Simulation summary

amorphous InGaZnO4 of low density (4.75 g/cm³), O vacancy (charge +1; the missing O was bonded to 2 In and 1 Zn; nearest metals In at 2.1 Å, Zn at 2.5 Å, In at 2.5 Å, Ga at 3.1 Å and Ga at 3.6 Å)
functional: LAK on r2SCAN geometries
remark: not checked against measurements; a learned potential made the glass; this form is never the stable one in HSE06
standard deviation σ of the entire In, Ga and H hyperfine pattern in ESR: 522.5 mT
rms EPR linewidth ΔB<sub>rms</sub> (whole pattern, In, Ga and H hyperfine structure, top-contributing nucleus left out): 23.6 mT
participation ratio P of the spin distribution (~170-atom cell, whole cell = 1): 0.027